Simulation summary

r2SCAN+rVV10 run on AuCs5I4 (I4/m) finished: formation energy per atom = -1.45 eV per atom
r2SCAN meta-GGA run on BiMnAs2O8 (I-4m2) finished: Curie–Weiss θ = 146 K
r2SCAN+U run on VTa3Ba4O12 (Im-3m) finished: calculated bandgap energy = 0.00 eV
r2SCAN meta-GGA run on Ir3Sc5 (C2/m) finished: average QTAIM atomic volume of Sc = 11.5 Å3, average QTAIM atomic volume of Ir = 32.2 Å3
r2SCAN meta-GGA run on CaAsP (C2) finished: density of states effective mass for electrons = 1.9 mₑ, effective density of states at the conduction band edge at 300 K = 6.4e+19 cm^-3, energy distance from the lowest conduction band to the next = 0.28 eV, effective mass of holes = 0.49 mₑ, hole density-of-states effective mass = 1.3 mₑ, 300 K effective density of valence-band states NV = 3.6e+19 cm^-3
r2SCAN+rVV10 shifted to the HSE06 gap run on NbPS6 (I41/acd) finished: calculated offset of the absorption onset above the band gap = 0.41 eV, direct absorption onset at α = 10 μm⁻¹ = 2.58 eV, direct optical absorption coefficient α at λ = 589 nm = 2.5 per μm, ideal solar cell efficiency for a 0.5 μm thick absorber with direct absorption only = 22.3 %
r2SCAN meta-GGA run on RhSc2Ge3 (Cm) finished: perceptual lightness L* = 79, redness (a*) = 0.00, color parameter b* = 1, metric chroma C*ab = 1
r2SCAN meta-GGA run on Cu9Sc2Y (R-3m) finished: R(450 nm) = 48 %, R(550 nm) = 59 %, R(633 nm) = 65 %, R(650 nm) = 67 %
r2SCAN + spin-orbit coupling run on SrCdBiH (P4/nmm) finished: spin-splitting energy ΔE (VB) = 0.00 meV, spin-splitting coefficient αVB = 0.00 eV Å, CB spin splitting = 0.00 meV, linear spin-splitting coefficient of the conduction band = 0.00 eV Å
r2SCAN meta-GGA run on CuNi5Ti4 (P4/mmm) finished: 400–700 nm absorption cross section per volume of a sphere in water in the small-particle limit = 11 μm²/μm³, 700–1350 nm absorption cross section per volume of a sphere in water in the small-particle limit = 7.1 μm²/μm³
r2SCAN meta-GGA run on LaMg3Ag4 (R-3m) finished: 400–700 nm absorption cross section per volume of a sphere in water in the small-particle limit = 21 μm²/μm³, 700–1350 nm absorption cross section per volume of a sphere in water in the small-particle limit = 4.1 μm²/μm³
r2SCAN+rVV10 run on CuLaBaSe3 (Pnma) finished: Ba 5p orbital occupancy per atom = 6.0, normalized first moment of the occupied Ba 5p projected density of states about the VBM = -12.84 eV, La 5d orbital occupancy per atom = 1.9, La 4f orbital occupancy per atom = 0.2, normalized first moment of the occupied La 4f projected density of states about the VBM = -1.33 eV, Cu 3d orbital occupancy per atom = 9.8
r2SCAN meta-GGA run on MnNi3 (Pmmm) finished: 400–700 nm absorption cross section per volume of a sphere in water in the small-particle limit = 14 μm²/μm³, 700–1350 nm absorption cross section per volume of a sphere in water in the small-particle limit = 4.7 μm²/μm³
r2SCAN+U run on MnBaCsO4 (Pnma) finished: O 2p orbital occupancy per atom = 5.0, normalized first moment of the occupied O 2p projected density of states about the VBM = -2.84 eV
r2SCAN meta-GGA run on Pt6ScY (P4/mmm) finished: N(EF) = 0.73 per eV per atom
r2SCAN meta-GGA run on Cu2InAlSe4 (I-42m) finished: electron effective mass m* = 0.11 mₑ